{"compound": "α-quartz O₂Si", "space_group": "No. 154", "system": "hydrogen in an interstitial position complexed with substitutional hafnium on the silicon site, charge 0, spin 1/2, about C1 symmetry, nucleus: O with 2 Si at 1.61 Å, 2.53 Å from the atom with the most spin", "method": "HSE06", "remark": "this charge is never the stable one", "isotropic ¹⁷O hyperfine coupling a [MHz]": -4.23, "axial ¹⁷O hyperfine coupling b (A∥ = a + 2b) [MHz]": -2.88, "quadrupole coupling eQVzz/h of ¹⁷O [MHz]": -5.48, "field-gradient asymmetry η": 0.18, "net spin on the atom (in its Voronoi cell) [electrons]": 0.014, "net s spin on the atom (in its PAW sphere) [electrons]": 0.001}
{"compound": "A-type La₂O₃", "system": "hydrogen in an interstitial position complexed with hydrogen in an interstitial position, charge -1, spin 1/2, about C2 symmetry, nucleus: La with 7 O at 2.35 to 2.76 Å, 4.81 Å from the atom with the most spin, mean of 2 alike", "method": "HSE06", "remark": "this charge is never the stable one", "net spin on the atom (in its Voronoi cell) [electrons]": 0.003, "net p spin on the atom (in its PAW sphere) [electrons]": 0.001, "net d spin on the atom (in its PAW sphere) [electrons]": 0.001, "net f spin on the atom (in its PAW sphere) [electrons]": 0.001}
{"compound": "CH₂CC adspecies on the Si termination of CoSi₂(111)", "method": "optB88-vdW//rev-vdW-DF2", "remark": "the same calculation in rev-vdW-DF2 missed its lab check", "formation energy (against CH4(g) and H2(g)) [eV]": 4.44}
{"compound": "monoclinic HfO₂", "system": "diffusion of hafnium-site zirconium via hafnium vacancies, path: the lowest for long-range travel along one line, charge -4", "method": "r2SCAN", "remark": "a rival form or path lies close; not checked against measurements", "migration volume (positive if pressure raises the barrier) [Å³]": -3.6, "slope of the migration barrier with tensile biaxial strain in the (001) plane [meV/%]": 3, "slope of the migration barrier with tensile strain under uniaxial stress along [100] [meV/%]": -5}
{"compound": "the gas-phase dissociation ZnMe2(PMe3) → ZnMe(PMe3) + CH3", "method": "r2SCAN-D4//ωB97X-D3(BJ)", "remark": "not checked against measurements", "bond dissociation energy at 0 K [eV]": 2.88}
{"compound": "gaseous SiMe3(Me-amd)", "system": "name: (N,N'-dimethylacetamidinato)trimethylsilane", "method": "ωB97X-D3(BJ)", "zero-point energy [eV]": 6.661}
{"compound": "B-Ta2O5", "space_group": "C2/c", "system": "H on O's site, on the 8f site with 2 Ta neighbours at a mean 1.92 Å", "method": "r2SCAN", "distance from the H atom to its nearest neighbour, Ta (charge 0) [Å]": 1.89, "displacement of the H atom from the lattice site (charge 0) [Å]": 0.07}
{"compound": "reaction Ir(Me-amd)(CO)2* → Ir(CO)2* + Me-amd* on Ir(111)", "system": "Me-amd: N,N'-dimethylacetamidinate", "method": "optB88-vdW//rev-vdW-DF2", "remark": "the same calculation in rev-vdW-DF2 missed its lab check; DFT didn't follow the whole path", "activation barrier from the adsorbed reactant [eV]": 0.33, "energy of the transition state relative to the gas-phase reactant [eV]": -3.03}
{"compound": "CO on the fluorinated anatase TiO₂(101) surface, terminal F 5.2 nm⁻², bridging F 5.2 nm⁻²", "system": "non-dissociative adsorption, θ = 0.86 nm⁻²", "method": "r2SCAN+rVV10", "deformation energy of the surface [eV]": 0.01, "deformation energy of the adsorbate [eV]": 0.00, "interaction energy of the deformed adsorbate and surface [eV]": -0.16, "nonlocal dispersion term of the adsorption energy [eV]": -0.09, "zero-point energy change on adsorption [eV]": 0.02, "highest harmonic wavenumber of the adsorbate [cm-1]": 2201}
{"compound": "Ni(EtCp) adsorbed on Ni/Si-terminated NiSi(111)", "method": "RPBE//rev-vdW-DF2", "remark": "the same calculation in rev-vdW-DF2 missed its lab check", "formation energy (against Ni(s), CH4(g) and H2(g)) [eV]": 6.93}
{"compound": "O₂* → 2 O* on Al/Sc-terminated Al₃Sc(111)", "method": "rev-vdW-DF2", "remark": "not checked against measurements", "reaction energy (each species adsorbed separately) [eV]": -5.55}
{"compound": "V_C near the 4H-SiC/SiO₂ interface, SiO₂ on both polar faces", "system": "in 4H-SiC, 6.4 Å from Si-face SiO₂/4H-SiC(0001) interface 1, site coordinated by 4 Si", "method": "HSE06", "remark": "one site in one model; this method missed its lab check", "vertical level above valence band of 4H-SiC (charge +1 to 0) [eV]": 2.29, "relaxation energy after the vertical transition (charge +1 to 0) [eV]": 0.68, "vertical level above valence band of 4H-SiC (charge 0 to +1) [eV]": 0.90, "relaxation energy after the vertical transition (charge 0 to +1) [eV]": 0.72, "mass-weighted displacement ΔQ between the charge states (+1/0) [amu^½ Å]": 2.2}
{"compound": "substitutional N at the O site in a-InGaZnO with In:Ga:Zn = 3:1:2", "system": "mean across sites", "method": "DD-PBE0", "remark": "a learned potential made the glass; not checked against measurements, and a related check on crystals missed; the sites that gave a value needn't be typical", "reaction energy of filling the O vacancy (negative if favourable) (from ½N2, charge 0 when empty and -1 when filled, Fermi level at the conduction band minimum) [eV]": 0.70, "reaction energy of filling the O vacancy (negative if favourable) (from ½N2, charge +2 when empty and -1 when filled, Fermi level at the conduction band minimum) [eV]": 0.07}
{"compound": "Ta at the Mo/TiN coincidence phase boundary, (110) plane of Mo against the N-terminated (111) plane of TiN", "system": "0.98 nm² of interface per solute atom, surface cell ratio 14:13, relative rotation 0.8°, residual TiN strain 0.2% / -2.7%", "method": "r2SCAN", "remark": "not checked against measurements; an idealized interface, with no sites tried inside the TiN; the fracture surfaces are metastable", "free-surface segregation energy from a substitutional site in bulk Mo (negative if bound) (solute on the Mo fracture surface) [eV]": -0.06}
{"compound": "magnesium-doped wurtzite BeO (50% of cation sites)", "system": "unstressed, disorder represented by a single Be₂₄Mg₂₄O₄₈ quasirandom cell", "method": "r2SCAN+rVV10", "density [g/cm³]": 2.988, "effective polar phonon frequency (perpendicular to c) [cm-1]": 527, "effective polar phonon frequency (along c) [cm-1]": 445}
{"compound": "the reaction Ta((CH3)3CN)(N(CH3)2)2* → Ta((CH3)3CN)(N(CH3)2)* + N(CH3)2* on Al-terminated Al3Ta(110)", "method": "harmonic transition-state theory on RPBE//rev-vdW-DF2", "log10 of the forward rate constant in s⁻¹ (200 °C)": 5.5, "log10 of the forward rate constant in s⁻¹ (300 °C)": 6.9, "log10 of the forward rate constant in s⁻¹ (400 °C)": 7.8, "log10 of the backward rate constant in s⁻¹ (300 °C, per site at unit coverages)": 1.8}
{"compound": "perovskite BaTiO3 with 1 Ge for Ti in 8 formula units", "system": "stress-free, space group R3m", "method": "HSE06 on r2SCAN+rVV10 geometries", "remark": "not checked against measurements", "theoretical band gap [eV]": 3.80}
{"compound": "the gas-phase reaction CH3CH(CH3)NHCCH → CH3CHNHCCH + CH3", "method": "r2SCAN+rVV10//PBE0-D3(BJ)", "remark": "not checked against measurements", "reaction enthalpy at 298 K [kJ/mol]": 313.8}
{"compound": "zinc-blende BP", "space_group": "F-43m", "system": "C on B's site, neutral, 1 unpaired electron", "method": "PBEsol (partly with r2SCAN force constants) + T-matrix and Boltzmann transport", "remark": "the same calculation in r2SCAN missed its lab check; leaves out scattering by the defect's spin or reorientation; from a small supercell, whose images affect the defect strongly; sensitive to a small gap between the defect's levels", "lattice thermal conductivity at 300 K (1e17 defects/cm³) [W/(m K)]": 495, "lattice thermal conductivity at 300 K (1e18 defects/cm³) [W/(m K)]": 495, "lattice thermal conductivity at 300 K (1e19 defects/cm³) [W/(m K)]": 489, "lattice thermal conductivity at 300 K (1e20 defects/cm³) [W/(m K)]": 439, "lattice thermal conductivity at 300 K (1e21 defects/cm³) [W/(m K)]": 263}
{"compound": "ordered Sc₀.₁₂₅Al₀.₈₇₅N", "space_group": "No. 8", "system": "substitutional silicon on the aluminum site, at the 4b lattice site of an ordered alloy, with 4 nitrogen neighbours averaging 1.89 Å from the site, atoms exchanged with the pure elemental phases", "method": "HSE06", "remark": "a lower state may be missing; not checked against measurements", "formation energy with Fermi level in mid gap [eV]": 0.41, "most stable charge with Fermi level in mid gap [e]": 1, "formation energy with Fermi level at valence band top (charge +1) [eV]": -2.28, "formation energy with Fermi level at valence band top (charge 0) [eV]": 2.88, "formation energy with Fermi level at valence band top (charge -1) [eV]": 8.12}
{"compound": "GaInO₄Zn", "space_group": "No. 10", "system": "hydrogen in an interstitial position complexed with substitutional lithium on the zinc site, ordered cation arrangement, net magnetization 1 μB (q = +1), 0 μB (q = 0)", "method": "DD-r2SCAN", "remark": "such barriers missed their lab check, and real ones can be far lower", "classical capture barrier from the configuration-coordinate curves (electron capture at charge +1) [eV]": 0.71}
{"compound": "the aqueous oxidation of the Ge-H bond of GeH(GeH3)2-H (a cluster model of germanium) by peracetic acid", "system": "3 further explicit waters, etchant at 1 mol/L, one-step oxidation", "method": "r2SCAN-D4/SMD//B3LYP-D4", "remark": "this method missed its lab check; B3LYP-D4 and ωB97M-V disagree, so the saddle may be misplaced; ωB97M-V's barriers for Ge and SiGe are far above those from measured etch rates", "Gibbs energy barrier at 25 °C (largest rise from the reactants or any minimum reached first) [kJ/mol]": 64.0, "log10 of the Eyring rate per bond in s⁻¹ (25 °C, 1 mol/L of etchant)": 1.6}
{"compound": "gaseous GeCl3CH2CH3", "method": "ωB97X-D3(BJ)", "dipole moment [D]": 2.95}
{"compound": "diamond-cubic Ge", "space_group": "Fd-3m", "system": "V on Ge's site, charge -1, 2 unpaired electrons", "method": "r2SCAN", "distance from V to Ge (the 4 nearest Ge) [Å]": 2.46, "stretching force constant between V and Ge (the 4 nearest Ge) [eV/Å²]": 7.8}
{"compound": "bare Mo(110)", "system": "O atom (bonded to C, and to 2 Mo of the surface; one of 2 alike) of intact adsorbed tricarbonyl(2,3-dimethylbutadiene)ruthenium, coverage 0.89 per nm²", "method": "RPBE ΔSCF on r2SCAN+rVV10 geometries", "remark": "not checked against measurements; at best metastable, as a reacted form is lower", "core-level O 1s binding-energy shift (relative to O bonded to C in gaseous Ru(dmbd)(CO)3, after adding the adsorbate-free surface's work function) [eV]": -3.16}
{"compound": "reaction [Pb(H₂O)₆]²⁺ + C₂H₆O₇P₂²⁻ ⇌ [Pb(C₂H₆O₇P₂)(H₂O)₃] + 3 H₂O in aqueous solution", "system": "ligand, in any protonation state: 1-hydroxyethane-1,1-diphosphonate", "method": "ωB97M-V/SMD//B3LYP-D4 with no outer waters", "remark": "this method missed its lab check; the method's mean absolute error on like measurements is 8.1 log units", "log10 of the binding constant at 25 °C": 14.1, "standard Gibbs energy of reaction at 25 °C [kJ/mol]": -80.5}
{"compound": "Cu(111)/wz-AlN(0001)/Cu(111) heterostructure under short-circuit conditions", "system": "8 cation layers thick, fcc Cu strained to match the film, abrupt interfaces, single domain", "method": "RPBE on r2SCAN+rVV10 geometries", "remark": "the same calculation in HSE06 missed its lab check", "electron barrier (interface that the polarization points away from) [eV]": 2.75, "electron barrier (interface that the polarization points toward) [eV]": 2.40, "hole barrier (interface that the polarization points away from) [eV]": 1.58, "hole barrier (interface that the polarization points toward) [eV]": 1.93}
{"compound": "β-N₄Si₃", "system": "substitutional arsenic on the nitrogen site, neutral arsenic relaxed away from the 6h nitrogen position, 1×10²⁰ defects per cm³, mean over crystal directions", "method": "PBEsol (partly with r2SCAN force constants) + T-matrix and Boltzmann transport", "remark": "the same calculation in r2SCAN missed its lab check; may not be converged in the phonon mesh; this method makes the pure crystal's conductivity far too high", "lattice thermal conductivity at 300 K (with only the defect's mass change) [W/(m K)]": 84.0, "lattice thermal conductivity at 300 K (with only the defect's force-constant change) [W/(m K)]": 87.0}
{"compound": "a-Al₂O₃ with 7.2 F/nm²", "system": "ligand transfer F* + Hhfac → hfac* + HF, which hands hfac to a top Al atom (originally bonded to 2 O and 2 F), cell area 1.11 nm²", "method": "r2SCAN+rVV10", "remark": "this method missed its lab check on barriers; a lower path may exist; one patch of a glass that a learned potential made; the barrier may be largely the molecule's release from another site; the surface is metastable, as it has a lower form", "activation barrier (from the adsorbed state) [eV]": 1.20, "transition-state energy (relative to the separated reactants) [eV]": -0.22, "reverse barrier (from the adsorbed products) [eV]": 0.41}
{"compound": "Si(100)-(2×1):H with one H bonded to each Si of every dimer", "system": "band of the symmetric C-H stretch of CH3 bonded to N (3 modes per cell) at the reacting site after the step Si-H* + Hf(NEtMe)4 → Si-Hf(NEtMe)3* + HNEtMe, simulation cell of 1.2 nm²", "method": "rev-vdW-DF2", "remark": "not checked against measurements; the product may have lower forms", "infrared intensity (per cell, field normal to the surface) [km/mol]": 10}
{"compound": "cubic BAs", "space_group": "F-43m", "system": "Ge on B's site, charge +1, no free-carrier scattering, 1e20 defects/cm³", "method": "r2SCAN + T-matrix and Boltzmann transport", "remark": "this method missed its lab check on dopants that give free carriers", "mean phonon-defect scattering rate from the force-constant change alone (1.5 THz) [ns⁻¹]": 0.046, "mean phonon-defect scattering rate from the force-constant change alone (2 THz) [ns⁻¹]": 0.16, "mean phonon-defect scattering rate from the force-constant change alone (3 THz) [ns⁻¹]": 1.3, "mean phonon-defect scattering rate from the force-constant change alone (4 THz) [ns⁻¹]": 14, "mean phonon-defect scattering rate from the force-constant change alone (6 THz) [ns⁻¹]": 39, "mean phonon-defect scattering rate from the force-constant change alone (8 THz) [ns⁻¹]": 15}
{"compound": "amorphous Ga₂O₃", "system": "Ga atom (bonded to 5 O; 3.86 Å from the defect) at an O vacancy (charge 0; the missing O was bonded to 3 Ga; nearest metals Ga at 1.5 Å, Ga at 1.7 Å, Ga at 2.0 Å, Ga at 2.8 Å and Ga at 3.1 Å)", "method": "LAK on r2SCAN geometries", "remark": "such values missed their lab check; a learned potential made the glass; the sign means little, as η is near 1", "quadrupole coupling C_Q of ⁷¹Ga [MHz]": -14.0}